compound; symmetry; system; functional; remark; result
ferroelectric LiTaO3; R3c; Ni replacing Ta; HSE06 hybrid DFT; "less sure for a partly filled d or f shell; a charge may not be stable; the carriers may be the host's own; the host's gap is unsure; this method missed its lab check"; "charge-state transition level (2+/3+) referenced to the VBM 1.02 eV; charge-state transition level (2+/3+) under the CBM 4.41 eV"
C; Fd-3m; N on C's site next to Sn on C's site, in its lowest form at each charge; r2SCAN meta-GGA; -; "charge-state transition level (0/+) referenced to the VBM 2.83 eV; pressure coefficient of the (+1/0) charge transition level with respect to the valence band edge 11 meV/GPa; shift per unit pressure of the (+1/0) trap depth measured from the conduction band edge, EC − ET -5 meV/GPa"
alpha-Al2O3; R-3c; pair made of Hf replacing Al and Zn replacing Al, most stable geometry for each charge state; r2SCAN meta-GGA; not checked against measurements; "charge-state transition level (0/+) referenced to the VBM 0.17 eV; pressure coefficient of the (+1/0) charge transition level with respect to the valence band edge 4 meV/GPa; shift per unit pressure of the (+1/0) trap depth measured from the conduction band edge, EC − ET 46 meV/GPa"
diamond cubic Si; Fd-3m; pair made of Ga at a substitutional site and Sn at a substitutional site, net spin moment: 0 μB for charge +1, 1 μB for charge 0; HISS; "one charge would lose its carrier to a band; this method missed its lab check"; "charge-state transition level (0/+) referenced to the VBM -0.07 eV; donor ionization energy (0/+) 1.49 eV"
polar orthorhombic ZrO2; -; Li replacing Zr; G₀W₀@r2SCAN + r2SCAN relaxation energies; "a charge may not be stable; the host's gap may be too narrow; the carriers probably lie mostly on the host's atoms; not converged with the cell's size; not checked against measurements"; charge-state transition level (0/+) referenced to the VBM 1.42 eV
beta-Si3N4; -; Nb replacing Si; DD-RSH-CAM; "less sure for a partly filled d or f shell; this method missed its lab check"; "charge-state transition level (4-/2-) referenced to the VBM 6.09 eV; charge-state transition level (4-/2-) under the CBM 0.78 eV"
rutile SnO2; P42/mnm; Rh replacing Sn, net spin moment: 2 μB for charge +1, 1 μB for charge 0; HSE06 hybrid DFT; -; "charge-state transition level (0/+) referenced to the VBM 0.93 eV; donor ionization energy (0/+) 1.93 eV"
lead zirconium titanium oxide Pb2ZrTiO6; R3m; Er replacing Pb, Wyckoff 3a site, 9-fold coordinated by O, mean neighbour distance 2.77 Å; DD-RSH-CAM; "this method missed its lab check; 4f levels left out"; "charge-state transition level (0/+) referenced to the VBM 3.18 eV; donor ionization energy (0/+) 1.24 eV"
added Ag atom in a-SiCN:H (H content 39 at.%); -; most stable site in each amorphous cell, cell-averaged; HSE06 on r2SCAN geometries; "not checked against measurements; the glass is a bond-switching model; charge or spin leaves the guest in some cells; an electronic state is unsure; inside a band"; charge-state transition level (+/2+) referenced to the VBM -0.15 eV
zinc-blende InP; -; pair made of Mg replacing In and antisite P on the In sublattice, most stable geometry for each charge state; HSE06 hybrid DFT; -; "acceptor ionization energy (-/0) 1.29 eV; pressure coefficient of the (0/-1) charge transition level with respect to the valence band edge -5 meV/GPa; shift per unit pressure of the (0/-1) trap depth measured from the conduction band edge, EC − ET 93 meV/GPa"
rock-salt MgO; -; Zn replacing Mg, net spin moment: 1 μB for charge +1, 0 μB for charge 0; HISS; this method missed its lab check; "charge-state transition level (0/+) referenced to the VBM 0.31 eV; donor ionization energy (0/+) 7.50 eV"
zinc-blende ZnS; -; Pt replacing Zn; G₀W₀@r2SCAN + r2SCAN relaxation energies; "spin-orbit coupling matters here, and is left out; less sure for a partly filled d or f shell; the host's gap may be too narrow; not converged with the cell's size; not checked against measurements"; charge-state transition level (2-/-) referenced to the VBM 3.07 eV
cubic CaF2; -; Ca-site vacancy, net spin moment: 0 μB for charge 0, 1 μB for charge -1; r2SCAN meta-GGA; this method missed its lab check; "acceptor ionization energy (-/0) 0.53 eV; charge-state transition level (-/0) under the CBM 7.50 eV"
wurtzite GaN; -; pair made of Mg replacing Ga and Zn replacing Ga, most stable geometry for each charge state; r2SCAN meta-GGA; "its two charges lie on unlike sites or axes; not checked against measurements"; "acceptor ionization energy (-/0) 0.22 eV; pressure coefficient of the (0/-1) charge transition level with respect to the valence band edge 2 meV/GPa; shift per unit pressure of the (0/-1) trap depth measured from the conduction band edge, EC − ET 33 meV/GPa"
4H-SiC; -; pair made of Mg replacing Si and interstitial C, most stable geometry for each charge state; DD-r2SCAN; not checked against measurements; "charge-state transition level (2-/-) referenced to the VBM 2.66 eV; pressure coefficient of the (-1/-2) charge transition level with respect to the valence band edge 4 meV/GPa; shift per unit pressure of the (-1/-2) trap depth measured from the conduction band edge, EC − ET -1 meV/GPa"
monoclinic HfO2; P21/c; interstitial Fe; HSE06 hybrid DFT; "a lower state may be missing; less sure for a partly filled d or f shell; a charge may not be stable; the carriers may be the host's own; the host's gap may be too narrow; this method missed its lab check"; charge-state transition level (3+/4+) referenced to the VBM 0.15 eV
Lu on Mo's site in free-standing monolayer 2H-MoS2; -; -; r2SCAN+rVV10 + SOC; such values missed their lab check; "charge-state transition level (2-/-) referenced to the VBM 1.80 eV; charge-state transition level (2-/-) under the CBM -0.07 eV; position of the -1/-2 defect transition level relative to E_vac -4.32 eV"
hafnium zirconium oxide HfZrO4; P-1; Mn replacing Hf, ordered alloy; r2SCAN with HSE06 band edges; "less sure for a partly filled d or f shell; a charge may not be stable; the host's gap may be too narrow; this method missed its lab check"; "charge-state transition level (0/+) referenced to the VBM 0.65 eV; donor ionization energy (0/+) 4.73 eV"
bixbyite In2O3; -; pair made of Mg replacing In and an In-site vacancy, most stable geometry for each charge state; DD-r2SCAN; not checked against measurements; "acceptor ionization energy (-/0) 1.97 eV; pressure coefficient of the (0/-1) charge transition level with respect to the valence band edge -13 meV/GPa; shift per unit pressure of the (0/-1) trap depth measured from the conduction band edge, EC − ET 49 meV/GPa"
zinc-blende GaP; F-43m; Ta replacing Ga, net spin moment: 0 μB for charge +2, 1 μB for charge +1; DD-r2SCAN; -; "charge-state transition level (+/2+) referenced to the VBM 0.32 eV; charge-state transition level (+/2+) under the CBM 2.03 eV"
As2Se3; C2/m; Bi replacing Se, 4i Wyckoff site, 3 As neighbours, mean distance 2.58 Å; r2SCAN+rVV10 with HSE06 band edges; "spin-orbit coupling matters here, and is left out; a charge may not be stable; this method missed its lab check"; "charge-state transition level (+/3+) referenced to the VBM 0.18 eV; charge-state transition level (+/3+) under the CBM 0.88 eV"
MgZn7Se8; F-43m; Sn on Zn's site, an ordered alloy, on the 4b site with 4 Se neighbours at a mean 2.47 Å; DD-RSH-CAM; -; "charge-state transition level (+/2+) referenced to the VBM 1.64 eV; charge-state transition level (+/2+) under the CBM 1.56 eV; charge-state transition level (0/+) referenced to the VBM 1.95 eV; donor ionization energy (0/+) 1.25 eV"
F_Se in freestanding 1L WSe2 (2H phase, biaxial strain ε = +4%); -; -; r2SCAN+rVV10; such values missed their lab check; "charge-state transition level (0/+) referenced to the VBM 0.41 eV; donor ionization energy (0/+) 0.70 eV; position of the +1/0 defect transition level relative to E_vac -4.99 eV"
wurtzite ZnO; -; P replacing O, net magnetization 0 μB (q = +3), 1 μB (q = +2), metastable geometry for q = +3; HSE06 hybrid DFT; "the same atoms are lower as another defect; it has rearranged away from the named sites; one charge is never the lowest (negative U)"; "charge-state transition level (2+/3+) referenced to the VBM 2.00 eV; charge-state transition level (2+/3+) under the CBM 0.54 eV"
zircon-type ZrSiO4; -; C replacing O; DD-RSH-CAM; an unsure finite-size correction; "charge-state transition level (4+/6+) referenced to the VBM 2.60 eV; charge-state transition level (4+/6+) under the CBM 5.40 eV"
α-quartz SiO2; P3221; pair made of C replacing O and P replacing Si, net spin moment: 1 μB for charge 0, 0 μB for charge -1; DD-r2SCAN; -; "acceptor ionization energy (-/0) 6.99 eV; charge-state transition level (-/0) under the CBM 3.59 eV"
zinc-blende ZnSe; -; Au replacing Zn, net spin moment: 2 μB for charge +1, 1 μB for charge 0; DD-r2SCAN; -; "charge-state transition level (0/+) referenced to the VBM 0.28 eV; donor ionization energy (0/+) 2.53 eV"
wurtzite AlN; -; As replacing Al, net spin moment: 1 μB for charge +1, 0 μB for charge 0; HISS; "one charge is never the lowest (negative U); this method missed its lab check"; "charge-state transition level (0/+) referenced to the VBM 3.36 eV; donor ionization energy (0/+) 3.25 eV"
BiSbTe3; P2/m; Ga on Bi's site, an ordered alloy; DD-RSH-CAM; "an unsure finite-size correction; spin-orbit coupling matters here, and is left out; a charge may not be stable; a lower state may be missing; this method missed its lab check"; "charge-state transition level (2-/0) referenced to the VBM 0.32 eV; charge-state transition level (2-/0) under the CBM 0.15 eV"
rhombohedral LaAlO3; -; pair made of Ca replacing La and Ca replacing La, most stable geometry for each charge state; HSE06 hybrid DFT; "one charge would lose its carrier to a band; not checked against measurements"; charge-state transition level (0/+) referenced to the VBM -0.26 eV
Dy2O3; Ia-3; Ag on Dy's site, on the 8a site with 6 O neighbours at a mean 2.28 Å; r2SCAN with HSE06 band edges; "less sure for a partly filled d or f shell; the host's gap may be too narrow"; "charge-state transition level (+/2+) referenced to the VBM 0.83 eV; charge-state transition level (+/2+) under the CBM 4.62 eV; charge-state transition level (0/+) referenced to the VBM 1.26 eV; donor ionization energy (0/+) 4.19 eV; acceptor ionization energy (-/0) 2.02 eV; charge-state transition level (-/0) under the CBM 3.43 eV"
Cu2O; Pn-3m; Ti on Cu's site; HSE06 hybrid DFT; "spin-orbit coupling matters here, and is left out; less sure for a partly filled d or f shell; this method missed its lab check"; "charge-state transition level (0/+) referenced to the VBM 1.66 eV; donor ionization energy (0/+) 0.37 eV"